Calculated properties

A cadmium–iron defect pair (Cd_Ga–Fe_Ga) in wurtzite GaN [P63mc, hexagonal] (charge -1, spin 5/2, about Cs symmetry, nucleus: Ga with 4 N at 1.94 to 1.95 Å, 3.19 Å from the atom with the most spin, mean of 2 alike) was studied in DD-PBE0 on HSE06 geometries (remark: the isotropic part lacks core polarization), where its isotropic ⁶⁹Ga hyperfine coupling a equals 6.39 MHz and its axial ⁶⁹Ga hyperfine coupling b (A∥ = a + 2b) equals 0.94 MHz.